Simulation summary

r²SCAN gives ScTa2C3 (C2/m) a volume of 11.4 Å³ per atom.

r2SCAN, from the Fermi surface gives VNi4Zn3 (P4/mmm) a mean plasma frequency of 4.94 eV.

r²SCAN predicts that Y3PdSi2 (Pnma) has an energy of formation of -0.90 eV per atom.

r2SCAN+rVV10 predicts that KTmHgS3 (No. 63) has an energy of formation of -1.48 eV per atom.

r²SCAN predicts that ScMgCo4B4 (No. 123) has an energy of formation of -0.39 eV per atom.

r²SCAN predicts that scandium dissolved at low concentration in Mn3FeSi4 (No. 146) has a heat of solution of Sc of 0.57 eV, a heat of solution of Sc at saturation of 2.17 eV and a change of volume by one atom of Sc of 9.8 Å³.

r2SCAN+rVV10 predicts that La4SnBi2 (No. 122) has an energy of formation of -1.07 eV per atom.

r²SCAN gives the (001) face of Li5FePd6 (No. 71) an adsorption energy of H by r2SCAN of -0.65 eV.

r²SCAN predicts that the (101) face of Mg2Cd2TeSe3 (No. 5) has an ionization potential of 6.13 eV.

PBEsol predicts that the (111) face of antiperovskite Cr3GaN (No. 221) (no spin) has a surface energy of 2.49 J/m².

r²SCAN gives GdRuO4 (No. 15) a bulk modulus of 164 GPa.

r2SCAN, against HSE06's band edges predicts that selenium substituting for silicon (SeSi) in LTA-type zeolite silicon dioxide has a defect's donor level, below the conduction-band bottom of 6.31 eV, a defect's acceptor level, above the valence-band top of 5.93 eV and a defect's deepest level, from the nearer band edge of 1.44 eV.

G0W0@r2SCAN gives MgBe2Te3 (Cc) (start: r²SCAN) a least direct gap by G0W0 from r2SCAN of 3.70 eV and an excess of the least direct gap over the band gap by G0W0 from r2SCAN of 0.33 eV.

r²SCAN gives Y2Ni9Ga (No. 65) an energy of formation of -0.38 eV per atom.

r²SCAN predicts that MnFeSi (No. 156) has an energy of formation of -0.21 eV per atom.

r2SCAN+rVV10 gives InGaN2 (No. 122) a density of 6.67 g/cm³, an energy above competing phases of 31 meV/atom and a cohesive energy of 4.22 eV/atom.

r2SCAN+rVV10 predicts that Pb8Sn7WTe16 (No. 8) has a calculated band gap of 0.00 eV.

r2SCAN+rVV10 gives Y4ZnTe3 (No. 65) a volume of 28.2 Å³ per atom.

r2SCAN+rVV10 gives the (010) face of Mg2HgS3 (No. 43) a semilocal electron affinity of 4.36 eV and a semilocal ionisation energy of 6.56 eV.

r²SCAN predicts that Zn2GaPN4 (No. 31) has a net moment of 0.00 μB per atom.

r2SCANh predicts that Sr8Hf7VN16 (No. 12) has an energy of formation of -1.50 eV per atom.

r²SCAN predicts that Mo2Ga (No. 164) has a volume of 15.3 Å³ per atom.

r²SCAN predicts that the (10-11) face of Sr3V2O8 (strontium orthovanadate) (No. 166) has a surface energy of 0.74 J/m².

r²SCAN gives Sc2TeSe (No. 160) an energy of formation of -1.57 eV per atom.